Simulation summary

rhombohedral Ta2Mo2O11 (space group R-3m, #166), +0.75% uniaxial strain along [11-20]; PBE+D3(BJ) (remark: doubtful); hole mass (harmonic mean over directions): 2.309 m_e
CdSn5S6 (space group Pm), +0.75% biaxial strain in the (010) plane; r²SCAN+rVV10; longest distance from S to its first shell of neighbours: 3.287 Å; strain normal to the (010) plane: -0.378 %
Al2AsSb (space group P3m1), +1.5% uniaxial strain along [1-100]; PET-OMat-S (machine-learned potential); lowest optical phonon at the zone centre (negative if imaginary): 58.32 cm⁻¹
WRu3O8 (space group Pmmm); r2SCAN meta-GGA; longest distance from Ru to its first shell of neighbours: 2.020 Å
hexagonal La2AlAs3 (space group P-6m2, #187), at 2 GPa; revPBE; density of states within about 0.2 eV of the Fermi level: 0.500 states/eV per atom
hexagonal ZrIr3B2 (space group P6/mmm, #191); DFT-LDA; density of states within about 0.2 eV of the Fermi level: 0.385 states/eV per atom
tetragonal ordered PbZr0.5Ti0.5O3 (space group I4mm, #107), +2% biaxial strain in the (001) plane, other dimensions held; DFT (PBEsol); mean distance to the nearest neighbour: 2.059 Å; shortest distance from Zr to its first shell of neighbours: 1.929 Å; longest distance from Zr to its first shell of neighbours: 2.367 Å
CoPt2NiSi4 (space group Pm); DFT (PBE); lattice constant a: 5.373 Å; lattice constant b: 3.428 Å; lattice constant c: 5.907 Å; density: 9.466 g/cm³; mean distance to the nearest neighbour: 2.326 Å; β of the conventional cell: 90.15 °
tetragonal ordered KTa0.5Nb0.5O3 (space group P4/mmm, #123), +1.8% shear strain between [001] and [100]; r²SCAN+D3(BJ)-ATM; computed band gap: 2.0 eV; vs expt.: unstrained KTa0.5Nb0.5O3 (alloy): band gap 3.6 eV
cubic Ru3Pt (space group Pm-3m, #221); DFT (PBEsol); bulk modulus: 336 GPa
tetragonal Ta3WMo4N4 (space group P4mm, #99), +0.75% biaxial strain in the (001) plane; DFT (PBEsol); strain normal to the (001) plane: -0.576 %
diamond (carbon), at 2 GPa; DFT (PBE); mean electronic relative permittivity: 5.850; long-wavelength refractive index (mean over directions): 2.419; birefringence (extraordinary less ordinary index): 0.000; vs expt.: C (diamond, Fd-3m) at ambient pressure: electronic permittivity 5.76 (square of refractive index), refractive index 2.42 (at 514.5 nm); C (graphite, P63/mmc) at ambient pressure: size of the birefringence 0.5 (single crystal)
O3-type sodium chromite; r2SCAN meta-GGA (remark: not the ground state); energy of formation: -2.3 eV/atom; vs expt.: formation enthalpy -2.271 eV/atom (hexagonal, 298 K)
hexagonal Ta2CrN3 (space group P-6m2, #187), at 4 GPa; DFT (PBE); volume: 10 Å³/atom
hexagonal Li2SrHfGe2 (space group P-62m, #189), -1.2% uniaxial strain along [11-20]; DFT (PBE); volume: 20 Å³/atom
hexagonal ordered W0.375Mo0.625N (space group P-6m2, #187), -0.75% uniaxial strain along [0001]; r2SCAN meta-GGA; lattice constant a: 2.852 Å; lattice constant c: 22.82 Å; density: 11.81 g/cm³; mean distance to the nearest neighbour: 2.155 Å; shortest distance from W to its first shell of neighbours: 2.138 Å; longest distance from W to its first shell of neighbours: 2.250 Å
trigonal ordered GeS1.75Se0.25 (space group P3m1, #156), +3% biaxial strain in the (0001) plane; PBE+D3; volume: 21 Å³/atom
tetragonal BaPbTiSnO6 (space group I-4m2, #119); DFT (PBE); volume: 14 Å³/atom
rhombohedral GaScAl2O6 (space group R3, #146), -0.75% biaxial strain in the (0001) plane; AM05; computed smallest direct gap: 4.978 eV
rhombohedral ordered Ge0.2Si0.8C (space group R3m, #160), at 1.5 GPa; vdW-DF-cx (remark: doubtful); density of states within about 0.2 eV of the Fermi level: 0.176 states/eV per atom
trigonal Sr3GeS (space group P3m1, #156), +2% biaxial strain in the (0001) plane; DFT (PBEsol); volume: 35 Å³/atom
orthorhombic ordered Sn0.5Ge0.5Te (space group Pmn2_1, #31), -2.25% biaxial strain in the (010) plane; DFT (PBE); computed band gap: 0.0 eV
monoclinic Hf3GeSi2N8 (space group Pm, #6); DFT (PBEsol) (remark: doubtful); hole mass (harmonic mean over directions): 1.940 m_e
Zn2NCl, sheet; PBE0@PBE (remark: doubtful); electron affinity: 3.0 eV
cubic Sc3LuN (space group Pm-3m, #221); DFT (PBE); volume: 20 Å³/atom
TiCrO4 (space group Pmn21), +1.5% shear strain between [010] and [001]; DFT (PBEsol); net moment: 0.3 μB/atom
rhombohedral InAlO3 (space group R32, #155); optB86b-vdW (remark: doubtful: it includes the strain energy of another functional's geometry); energy of formation: -2.4 eV/atom
In2AuSb3 (space group P-3m1); DFT (PBEsol); energy of formation: 0.0 eV/atom
tetragonal NiHgSi4 (space group P4/mmm, #123), at 6 GPa; DFT (PBEsol); volume: 16 Å³/atom
trigonal Ge2Y2Te5 (space group P-3m1, #164); HSEsol; computed band gap: 1.3 eV
Ge2CO6 (space group C222); HSE06@PBE; computed band gap: 5.0 eV
monoclinic PtCu5Sn6 (space group C2/m, #12), +3% biaxial strain in the (001) plane; DFT (PBEsol); lattice constant a: 12.80 Å; lattice constant b: 4.243 Å; lattice constant c: 8.500 Å; density: 8.817 g/cm³; mean distance to the nearest neighbour: 2.600 Å; shortest distance from Sn to its first shell of neighbours: 2.632 Å